low quartz (silicon(IV) oxide), P<sub>Si</sub>-H<sub>i</sub> associate, charge +1, spin 1/2, about C1 symmetry, nucleus: O with 2 Si at 1.62 Å, 3.22 Å from the atom with the most spin | PBEsol on HSE06 geometries (remark: this charge is never the stable one) | isotropic ¹⁷O hyperfine coupling a -8.37 MHz | axial ¹⁷O hyperfine coupling b (A∥ = a + 2b) -2.09 MHz | quadrupole coupling eQVzz/h of ¹⁷O -4.98 MHz | net spin on the atom (in its Voronoi cell) 0.020 electrons
α-aluminum(III) oxide (R-3c), Ge<sub>Al</sub> center, charge 0, spin 1/2, about C3 symmetry, nucleus: O with 3 Al at 1.85 to 1.97 Å and 1 Ge at 2.12 Å, 2.12 Å from the atom with the most spin, mean of 3 alike | DD-PBE0 on HSE06 geometries (remark: this charge is never the stable one) | isotropic ¹⁷O hyperfine coupling a -55.2 MHz | axial ¹⁷O hyperfine coupling b (A∥ = a + 2b) -10.2 MHz | quadrupole coupling eQVzz/h of ¹⁷O 2.36 MHz | net spin on the atom (in its Voronoi cell) 0.061 electrons
monoclinic HfO2 (P21/c), Ru on Hf's site, charge -1, spin 1/2, about C1 symmetry, nucleus: O with 3 Hf at 2.13 to 2.23 Å and 1 Ru at 2.23 Å, 2.23 Å from the atom with the most spin | DD-PBE0 on HSE06 geometries | isotropic ¹⁷O hyperfine coupling a -6.46 MHz | axial ¹⁷O hyperfine coupling b (A∥ = a + 2b) -2.12 MHz | quadrupole coupling eQVzz/h of ¹⁷O -1.99 MHz | net spin on the atom (in its Voronoi cell) 0.011 electrons
monoclinic InGaZnO<sub>4</sub> (indium gallium zinc oxide) (P2/m), N<sub>O</sub>-Zn<sub>Ga</sub> associate, Ga and Zn ordered in rows, charge +1, spin 1/2, on the O site with 2 Ga and 2 Zn at a mean 1.99 Å, about Cs symmetry, nucleus: O with 1 N at 1.35 Å and 1 In at 2.14 Å, 1.35 Å from the atom with the most spin | DD-PBE0 on HSE06 geometries (remark: this charge is never the stable one) | isotropic ¹⁷O hyperfine coupling a -33.5 MHz | axial ¹⁷O hyperfine coupling b (A∥ = a + 2b) -58.8 MHz | quadrupole coupling eQVzz/h of ¹⁷O -11.1 MHz | net spin on the atom (in its Voronoi cell) 0.336 electrons
beta-Ga2O3 (C2/m), Cr on Ga's site, charge 0, spin 3/2, on the Ga site with 6 O at a mean 2.00 Å, about Cs symmetry, nucleus: O with 2 Ga at 1.83 Å and 1 Cr at 1.96 Å, 1.96 Å from the atom with the most spin | DD-PBE0 on HSE06 geometries | isotropic ¹⁷O hyperfine coupling a 3.65 MHz | axial ¹⁷O hyperfine coupling b (A∥ = a + 2b) -1.14 MHz | quadrupole coupling eQVzz/h of ¹⁷O 6.38 MHz | net spin on the atom (in its Voronoi cell) 0.029 electrons
tetragonal strontium titanium trioxide (I4/mcm), Mg<sub>Ti</sub> center, charge -1, spin 1/2, about C1 symmetry, nucleus: O with 1 Ti at 1.82 Å, 1 Mg at 2.03 Å and 3 Sr at 2.61 to 2.83 Å, 2.94 Å from the atom with the most spin | PBEsol on HSE06 geometries (remark: this charge is never the stable one; some of the distortion may be the host's own) | isotropic ¹⁷O hyperfine coupling a -3.14 MHz | axial ¹⁷O hyperfine coupling b (A∥ = a + 2b) -6.08 MHz | quadrupole coupling eQVzz/h of ¹⁷O -0.97 MHz | net spin on the atom (in its Voronoi cell) 0.038 electrons
anatase (titanium(IV) oxide), Cu<sub>Ti</sub> center, charge 0, spin 3/2, about C2v symmetry, nucleus: O with 2 Ti at 1.88 to 1.96 Å and 1 Cu at 1.96 Å, 1.96 Å from the atom with the most spin, mean of 2 alike | DFT-HSE06 (remark: a lower, rearranged state exists) | isotropic ¹⁷O hyperfine coupling a -23.8 MHz | axial ¹⁷O hyperfine coupling b (A∥ = a + 2b) -7.28 MHz | quadrupole coupling eQVzz/h of ¹⁷O -3.80 MHz | field-gradient asymmetry η 0.27 | net spin on the atom (in its Voronoi cell) 0.128 electrons | net s spin on the atom (in its PAW sphere) 0.009 electrons
monoclinic zirconium(IV) oxide, Ti<sub>Zr</sub> center, charge +2, spin 1, about C1 symmetry, nucleus: O with 1 Ti at 2.11 Å and 2 Zr at 2.27 to 2.33 Å, with the most spin | DD-PBE0 on HSE06 geometries (remark: a lower, rearranged state exists) | isotropic ¹⁷O hyperfine coupling a -21.8 MHz | axial ¹⁷O hyperfine coupling b (A∥ = a + 2b) -61.1 MHz | quadrupole coupling eQVzz/h of ¹⁷O -13.7 MHz | net spin on the atom (in its Voronoi cell) 0.829 electrons
monoclinic HfZrO<sub>4</sub> (hafnium zirconate) (Pc), La<sub>Hf</sub> center, polar orthorhombic phase, Hf and Zr in alternate (001) planes, charge 0, spin 1/2, about C1 symmetry, nucleus: O with 2 Hf at 2.13 to 2.20 Å, 1 Zr at 2.27 Å and 1 O at 2.28 Å, with the most spin | PBEsol on HSE06 geometries (remark: a lower, rearranged state exists; the defect's images may have set the spin's place) | isotropic ¹⁷O hyperfine coupling a -32.8 MHz | axial ¹⁷O hyperfine coupling b (A∥ = a + 2b) -70.1 MHz | quadrupole coupling eQVzz/h of ¹⁷O -6.21 MHz | net spin on the atom (in its Voronoi cell) 0.454 electrons
wurtzite ZnO (P63mc), Cu on Zn's site next to N on O's site, charge +2, spin 1, about Cs symmetry, nucleus: O with 4 Zn at 1.92 to 2.02 Å, 3.93 Å from the atom with the most spin | DFT-HSE06 (remark: rough, as it's sensitive to the k-mesh) | isotropic ¹⁷O hyperfine coupling a -1.33 MHz | axial ¹⁷O hyperfine coupling b (A∥ = a + 2b) -0.32 MHz